Calculated properties

r²SCAN run on orthorhombic SrAg7Al5 (Imm2, #44) finished: NN Al–Al separation = 2.68 Å, NN Ag–Al separation = 2.69 Å, NN Sr–Ag separation = 3.14 Å
r²SCAN run on monoclinic CsRhMo2O8 (C2/m, #12) finished: NN Mo–O separation = 1.72 Å, NN Rh–O separation = 1.98 Å, NN Cs–O separation = 3.18 Å
r²SCAN run on orthorhombic Pt2Si3 (Pnma, #62) finished: NN Si–Si separation = 2.37 Å, NN Pt–Si separation = 2.40 Å
r2SCAN+rVV10 run on monoclinic CePu2I6 (C2/m, #12) finished: NN Pu–I separation = 3.15 Å, NN Ce–I separation = 3.20 Å
r²SCAN run on orthorhombic CaHf2N3 (Immm, #71) finished: NN Hf–N separation = 2.04 Å, NN Ca–N separation = 2.80 Å
r²SCAN run on orthorhombic TiMnSi2 (Pbam, #55) finished: NN Mn–Si separation = 2.30 Å, NN Ti–Si separation = 2.59 Å
r²SCAN run on hexagonal HfZrSnN (P-6m2, #187) finished: NN Hf–N separation = 2.23 Å, NN Zr–N separation = 2.31 Å, NN Hf–Sn separation = 3.03 Å, NN Zr–Sn separation = 3.07 Å
r2SCAN+U+rVV10 run on trigonal KAgMnBr6 (P312, #149) finished: NN Mn–Br separation = 2.64 Å, NN Ag–Br separation = 2.67 Å, NN K–Br separation = 3.22 Å
r²SCAN run on cubic Li13P4N10Br3 (Fm-3m, #225) finished: NN P–N separation = 1.57 Å, NN Li–N separation = 2.09 Å, NN Li–Br separation = 2.43 Å
r²SCAN run on tetragonal MoPt6Al (P4/mmm, #123) finished: NN Mo–Pt separation = 2.77 Å, NN Pt–Al separation = 2.77 Å, NN Pt–Pt separation = 2.77 Å
r2SCAN+rVV10 run on NaSr2LaSe4 (P2/m) finished: NN La–Se separation = 2.99 Å, NN Na–Se separation = 3.02 Å, NN Sr–Se separation = 3.08 Å
r²SCAN run on orthorhombic Mg5TaIr6 (Immm, #71) finished: NN Ta–Ir separation = 2.65 Å, NN Mg–Ir separation = 2.67 Å